TM gives CaMnF₆ (space group R3̄, no. 148) (-4.5% uniaxial strain along [0001]) a highest spin moment of any atom of 2.668 μB.